Computed values

Task: estimate the DFT (r2SCAN) result for YHf2ZrN4 (space group P6_3/mmc).
Answer: calculated band-gap energy 0.0 eV

Task: estimate the DFT (r2SCAN) result for Y3O2 (space group P-3m1).
Answer: largest site-resolved magnetic moment 0.36 μ_B, magnetic polarization J 0.00 T, absolute spin polarisation at the Fermi level 0.00 % and energy by which FM order is favored over the best competing order -5 meV per magnetic atom